{"compound": "(010)-oriented PtCoW surface", "space_group": "Imm2", "system": "9.2 Å film", "method": "LDA+SOC", "workfunction [eV]": 5.1}
{"compound": "(010)-oriented Ga2Zn3Ag3 surface", "space_group": "C2/m", "system": "8.5 Å film", "method": "r2SCAN+SOC", "workfunction [eV]": 4.2}
{"compound": "NbSn", "space_group": "Cmcm", "system": "(001) surface, 11.1 Å film", "method": "r2SCAN", "workfunction [eV]": 3.7}
{"compound": "(100)-oriented Ni2Si surface", "space_group": "P4/nmm", "system": "8.5 Å film", "method": "PBEsol", "workfunction [eV]": 4.9, "measured": "Ni2Si (Pnma): work function 4.9 eV"}
{"compound": "(100)-oriented GaZnTiZr surface", "space_group": "I-4m2", "system": "6.2 Å film", "method": "vdW-DF2", "workfunction [eV]": 4.1}
{"compound": "(001)-oriented Sc4BBi2 surface", "space_group": "I4/mmm", "system": "22.4 Å film", "method": "r2SCAN+SOC", "workfunction [eV]": 2.9}
{"compound": "(100)-oriented HfCuP2 surface", "space_group": "P4/nmm", "system": "10.6 Å film", "method": "N12", "workfunction [eV]": 4.4}
{"compound": "(001)-oriented Ni3Rh2 surface", "space_group": "Immm", "system": "19.2 Å film", "method": "PBEsol", "workfunction [eV]": 4.9}
{"compound": "(100)-oriented InAu4Pd surface", "space_group": "C2/m", "system": "4.3 Å film", "method": "HSE06", "workfunction [eV]": 5.0}
{"compound": "Ga2IrSc", "system": "(110)-oriented film, about 8 Å thick (on the ordered crystal's own axes)", "method": "mBEEF", "workfunction [eV]": 3.7}
{"compound": "WMo2Ge4Si2", "space_group": "Fmm2", "system": "(110) surface, 8.0 Å film", "method": "r2SCAN+SOC", "workfunction [eV]": 4.8}
{"compound": "Zr4VCN4", "space_group": "I4mm", "system": "(110) surface, 4.5 Å film", "method": "HSE06", "workfunction [eV]": 2.6}
{"compound": "SnZnCa", "system": "(001)-oriented film, about 8 Å thick (on the ordered crystal's own axes)", "method": "HISS+SOC", "remark": "doubtful: this k-mesh is coarse for a metal", "workfunction [eV]": 2.6}
{"compound": "Mg2Ni3As", "space_group": "P63/mmc", "system": "(10-10) surface, 4.3 Å film", "method": "r2SCAN", "workfunction [eV]": 4.0}
{"compound": "BaFe2H6", "space_group": "P6/mmm", "system": "(10-11) surface, 12.3 Å film", "method": "HSE06", "workfunction [eV]": 3.4}
{"compound": "SnTe2", "space_group": "P-3m1", "system": "(0001) surface, 11.3 Å film", "method": "HSE06", "workfunction [eV]": 5.1}
{"compound": "(010)-oriented IrTi4Zr surface", "space_group": "C2/m", "system": "9.0 Å film", "method": "LDA", "workfunction [eV]": 4.3}
{"compound": "V2Hf3S10", "space_group": "C2/m", "system": "isolated sheet, 1 layer", "method": "r2SCAN+D3(BJ)", "workfunction [eV]": 6.3}
{"compound": "Y6N5F", "system": "(010)-oriented film, about 10 Å thick ({110} on the underlying cubic axes), with In for the outermost Y", "method": "rev-vdW-DF2", "workfunction [eV]": 4.6}
{"compound": "(10-10)-oriented Pd2PtTe6 surface", "space_group": "R-3", "system": "8.1 Å film", "method": "r2SCAN", "workfunction [eV]": 4.9}
{"compound": "(100)-oriented Sn4In2NiSc2 surface", "space_group": "Cmmm", "system": "8.5 Å film", "method": "r2SCAN+rVV10", "workfunction [eV]": 4.3}
{"compound": "(001)-oriented Zn5AuNi6 surface", "space_group": "P2/m", "system": "12.5 Å film", "method": "r2SCAN+rVV10", "remark": "doubtful: the cells may differ in a second way, such as a distortion that only some of them made, so their differences needn't come from the stated change", "workfunction [eV]": 4.8}
{"compound": "(0001)-oriented FeNi3 surface", "space_group": "P63/mmc", "system": "4.0 Å film", "method": "HSE06", "workfunction [eV]": 4.7}
{"compound": "(100)-oriented BiSc5Se4 surface", "space_group": "Immm", "system": "7.8 Å film", "method": "HSE06", "workfunction [eV]": 3.3}
{"compound": "NiCo4", "system": "(110)-oriented film, about 8 Å thick ({210} on the underlying cubic axes), with Fe for the outermost Co", "method": "PBEsol", "workfunction [eV]": 4.1}
{"compound": "Hf3Mn2Ag", "space_group": "P4/mmm", "system": "(110) surface, 8.8 Å film", "method": "PBEsol", "workfunction [eV]": 4.2}
{"compound": "(110)-oriented Al5RhIr4 surface", "space_group": "P4/mmm", "system": "4.2 Å film", "method": "PBEsol", "workfunction [eV]": 5.0}
{"compound": "(001)-oriented Ti2As surface", "space_group": "Pnma", "system": "8.1 Å film", "method": "HSE06", "workfunction [eV]": 4.0}
{"compound": "(0001)-oriented Zn6Au8Pd surface", "space_group": "R-3", "system": "10.6 Å film", "method": "SOGGA", "workfunction [eV]": 4.9}
{"compound": "(0001)-oriented Cu8Ag surface", "space_group": "R-3", "system": "12.5 Å film", "method": "r2SCAN", "workfunction [eV]": 4.7}
{"compound": "(001)-oriented SnPdBa surface", "space_group": "P213", "system": "7.1 Å film", "method": "HISS", "workfunction [eV]": 3.4}
{"compound": "(100)-oriented AlAuTa2 surface", "space_group": "I4/mmm", "system": "3.9 Å film", "method": "r2SCAN+SOC", "workfunction [eV]": 4.2}